First-principles data

formula; space group; system; method; superconducting temperature with 0.02 electrons per atom in r2SCAN [K]; superconducting temperature by anisotropic theory with 0.02 electrons per atom in r2SCAN [K]; electron-phonon coupling λ with 0.02 electrons per atom in r2SCAN; logarithmic mean energy of the phonons that couple with 0.02 electrons per atom in r2SCAN [meV]
As2Te2Se; R-3m, rhombohedral; carriers: electrons, per-atom: 0.02; r²SCAN; 2.7; 2.5; 0.65; 8.8